{"compound": "amorphous InGaZnO4 of low density (5.24 g/cm³)", "system": "O atom (neighbours Ga at 1.88 Å (which has 4 O), Ga at 1.96 Å (3 O), Zn at 2.02 Å (4 O), Zn at 2.20 Å (4 O); 3.05 Å from the defect) at an O vacancy holding one H (charge 0; as H on metal; the missing O was bonded to 2 Ga and 1 Zn; nearest metals Zn at 1.6 Å, Ga at 1.9 Å, Ga at 2.7 Å, Zn at 2.8 Å and Zn at 3.6 Å)", "method": "r²SCAN", "remark": "not checked against measurements; a learned potential made the glass; this form is never the stable one in HSE06", "oxygen-17 isotropic hyperfine coupling (HFC) [MHz]": -66.6, "¹⁷O hyperfine principal value (smallest in magnitude) [MHz]": -56.4, "¹⁷O hyperfine principal value (intermediate in magnitude) [MHz]": -56.5, "¹⁷O HFC tensor principal value of greatest magnitude [MHz]": -86.8}
{"compound": "amorphous indium-gallium oxide (3:1 In:Ga)", "system": "O atom (neighbours Ga at 1.89 Å (which has 4 O), Ga at 1.91 Å (3 O), In at 2.38 Å (6 O), In at 2.44 Å (7 O); 3.16 Å from the defect) at an O vacancy with one H 2.6 Å away (charge 0; as H on metal; the missing O was bonded to 2 In and 1 Ga; the metals nearest to the vacant site are Ga at 1.9 Å, In at 2.3 Å, In at 2.3 Å, Ga at 3.0 Å and In at 3.4 Å)", "method": "HSE06 on r²SCAN geometries", "remark": "not checked against measurements; a learned potential made the glass; this form is never the stable one in HSE06", "oxygen-17 isotropic hyperfine coupling (HFC) [MHz]": -39.9, "¹⁷O hyperfine principal value (smallest in magnitude) [MHz]": -29.7, "¹⁷O hyperfine principal value (intermediate in magnitude) [MHz]": -30.0, "¹⁷O HFC tensor principal value of greatest magnitude [MHz]": -60.1}
{"compound": "amorphous gallium-zinc oxide (5:1 Ga:Zn)", "system": "O atom (neighbours Ga at 1.84 Å (which has 4 O), Zn at 1.87 Å (4 O), Ga at 1.91 Å (3 O); 2.93 Å from the defect) at an O vacancy holding one H (charge 0; as H on metal; the missing O was bonded to 3 Ga; nearest metals Ga at 2.0 Å, Ga at 2.0 Å, Ga at 2.1 Å, Ga at 3.2 Å and Ga at 3.4 Å)", "method": "r²SCAN", "remark": "not checked against measurements; a learned potential made the glass; it may ionize in a larger cell; this form is never the stable one in HSE06", "oxygen-17 isotropic hyperfine coupling (HFC) [MHz]": -156, "¹⁷O hyperfine principal value (smallest in magnitude) [MHz]": -148, "¹⁷O hyperfine principal value (intermediate in magnitude) [MHz]": -149, "¹⁷O HFC tensor principal value of greatest magnitude [MHz]": -170}
{"compound": "amorphous In-Ga-Zn oxide (In:Ga:Zn = 4:1:1)", "system": "O atom (neighbours Ga at 1.90 Å (which has 3 O), In at 2.12 Å (5 O), In at 2.47 Å (6 O); 3.36 Å from the defect) at an O vacancy holding one H (charge 0; as H on metal; the missing O was bonded to 3 In; nearest metals In at 1.9 Å, In at 2.3 Å, In at 2.8 Å, In at 3.1 Å and Ga at 3.1 Å)", "method": "HSE06 on r²SCAN geometries", "remark": "not checked against measurements; a learned potential made the glass; the structure isn't a minimum in HSE06; this form is never the stable one in HSE06", "oxygen-17 isotropic hyperfine coupling (HFC) [MHz]": -67.0, "¹⁷O hyperfine principal value (smallest in magnitude) [MHz]": -49.0, "¹⁷O hyperfine principal value (intermediate in magnitude) [MHz]": -49.0, "¹⁷O HFC tensor principal value of greatest magnitude [MHz]": -104}
{"compound": "amorphous indium-zinc oxide (1:5 In:Zn)", "system": "O atom (neighbours Zn at 1.81 Å (which has 3 O), Zn at 1.91 Å (4 O), Zn at 1.95 Å (4 O); 3.3 Å from the defect) at an O vacancy with one H 2.0 Å away (charge 0; as H on metal; the missing O was bonded to 4 Zn; the metals nearest to the vacant site are Zn at 1.9 Å, Zn at 1.9 Å, Zn at 2.3 Å, Zn at 2.4 Å and Zn at 3.4 Å)", "method": "r²SCAN", "remark": "not checked against measurements; a learned potential made the glass; it may ionize in a larger cell; this form is never the stable one in HSE06", "oxygen-17 isotropic hyperfine coupling (HFC) [MHz]": -21.4, "¹⁷O hyperfine principal value (smallest in magnitude) [MHz]": -16.0, "¹⁷O hyperfine principal value (intermediate in magnitude) [MHz]": -16.1, "¹⁷O HFC tensor principal value of greatest magnitude [MHz]": -32.1}
{"compound": "amorphous gallium-zinc oxide (1:1 Ga:Zn)", "system": "O atom (neighbours Ga at 1.85 Å (which has 4 O), Ga at 1.89 Å (3 O), Ga at 1.97 Å (5 O); 2.77 Å from the defect) at an O vacancy holding one H (charge 0; as H on metal; the missing O was bonded to 3 Ga; nearest metals Ga at 1.6 Å, Ga at 2.0 Å, Ga at 2.1 Å, Zn at 3.2 Å and Zn at 3.3 Å)", "method": "LAK on r²SCAN geometries", "remark": "not checked against measurements; a learned potential made the glass; it may ionize in a larger cell; this form is never the stable one in HSE06", "oxygen-17 isotropic hyperfine coupling (HFC) [MHz]": -77.0, "¹⁷O hyperfine principal value (smallest in magnitude) [MHz]": -63.0, "¹⁷O hyperfine principal value (intermediate in magnitude) [MHz]": -64.0, "¹⁷O HFC tensor principal value of greatest magnitude [MHz]": -105}